Computed values

Calculations on *CH$_{2}$C(C)C(CH$_{2}$)CH$_{2}$ + *O → *CH$_{2}$C(C)C(CH)CH$_{2}$ + *OH on Ru(10$\bar{1}$5) with RPBE//rev-vdW-DF2 (remark: not checked against measurements) yield a reaction energy (each species adsorbed separately) of 0.31 eV.

Calculations on the reaction MoH2Cp2* → MoHCp2* + H* on Mo(111) with rev-vdW-DF2 (remark: this method puts whole depositions too far uphill) yield a reaction energy (each species adsorbed separately) of -1.49 eV.